Calculated properties

When substitutional arsenic on the sulfur site (AsS) (next to 3 Re) in TaRe3S4Te4 (#160) (1 out of 16) is calculated with r2SCAN+SOC, the substitution energy E_sub is 1.08 eV. We ran r2SCAN on substitutional zinc on the copper site (Zn_Cu) in VAu6Cu (#47) (1 out of 4) and found that its substitution energy E_sub is -0.44 eV. We ran r2SCAN on substitutional indium on the magnesium site (InMg) in antifluorite Mg2Si (1 out of 16) (remark: doubtful) and found that its substitution energy E_sub is 0.87 eV. We ran r2SCAN on S substituting for N (site 2 of 2) in orthorhombic BeSiN2 (Pna21) (1 in 32) (remark: doubtful: the cell isn't fully relaxed) and found that its substitution energy E_sub is 5.50 eV. We ran r2SCAN+D3(BJ) on substitutional bromine on the sulfur site (BrS) (site 2 of 3) in orthorhombic Cu2ZnGeS4 (1 out of 16) and found that its substitution energy E_sub is 1.26 eV. We ran r2SCAN+rVV10 on substitutional zirconium on the iron site (ZrFe) in epsilon-FeSi (1 out of 32) (remark: doubtful: it includes the strain energy of another functional's geometry) and found that its substitution energy E_sub is 0.96 eV. When substitutional tungsten on the zirconium site (WZr) in ZrZn3 (#221) (1 out of 8) is calculated with r2SCAN, the substitution energy E_sub is 1.45 eV. When substitutional arsenic on the selenium site (AsSe) (4-fold site) in Cr4TiSe8 (#164) (1 out of 16) is calculated with rMS-RPBEl (remark: doubtful: it includes the strain energy of another functional's geometry), the substitution energy E_sub is 1.14 eV. We ran PBEsol on substitutional scandium on the vanadium site (Sc_V) (site 2 of 2) in WV2IrO8 (#44) (1 out of 6) and found that its substitution energy E_sub is -2.31 eV. We ran PBEsol on substitutional indium on the gold site (InAu) (site 1 of 2) in Au3Ag (#139) (1 out of 24) and found that its substitution energy E_sub is -0.48 eV. When substitutional manganese on the palladium site (MnPd) (10-fold site) in Pd5S2 (#2) (1 out of 20) is calculated with LDA (remark: doubtful: it includes the strain energy of another functional's geometry), the substitution energy E_sub is 0.10 eV. We ran r2SCAN on Ag substituting for Ni in SrCuNiP2 (I-4m2) (1 in 5) and found that its substitution energy E_sub is 0.96 eV. We ran PET-OMat-S (machine-learned potential) on substitutional tin on the germanium site (SnGe) in CaRh6Ge3Sb (#187) (1 out of 9) and found that its substitution energy E_sub is 0.47 eV. We ran HSE06 on substitutional ruthenium on the iron site (RuFe) (13-fold site) in epsilon-Fe5Al8 (1 out of 10) and found that its substitution energy E_sub is -1.85 eV. We ran PBEsol on substitutional cobalt on the palladium site (CoPd) in PdAl2 (#225) (1 out of 8) (remark: doubtful) and found that its substitution energy E_sub is 0.94 eV. We ran r2SCAN+D3(BJ) on substitutional iodine on the tellurium site (ITe) in Cu3NbS2Te2 (#35) (1 out of 8) and found that its substitution energy E_sub is 0.83 eV. When substitutional cadmium on the rhodium site (CdRh) in B2 RhIn (1 out of 16) is calculated with vdW-DF (remark: doubtful: it includes the strain energy of another functional's geometry), the substitution energy E_sub is 1.70 eV. When Sn substituting for As in UAs (Pm-3m) (1 in 16) is calculated with PBEsol, the substitution energy E_sub is 1.87 eV. We ran r2SCAN+SOC on W substituting for V in VRh3 (Pm-3m) (1 in 8) and found that its substitution energy E_sub is 0.63 eV. We ran HSE06 on substitutional selenium on the oxygen site (SeO) (site 1 of 3) in HfAsO4F (#12) (1 out of 16) and found that its substitution energy E_sub is 3.25 eV. When Ag substituting for Cd in CdZn2Se3 (I-4m2) (1 in 5) is calculated with PBEsol, the substitution energy E_sub is 1.65 eV. When substitutional cadmium on the lutetium site (Cd_Lu) in zircon-type LuVO4 (#141) (1 out of 8) is calculated with HSE06 (remark: doubtful: it includes the strain energy of another functional's geometry), the substitution energy E_sub is 10.08 eV. We ran LAK on substitutional niobium on the tantalum site (NbTa) (site 2 of 2) in Ta2WMoO11 (#160) (1 out of 4) (remark: doubtful: it includes the strain energy of another functional's geometry) and found that its substitution energy E_sub is 1.54 eV. When Ca substituting for Mg (11-fold site) in Mg4Ag2Cu (R-3m) (1 in 16) is calculated with r2SCAN, the substitution energy E_sub is 0.08 eV.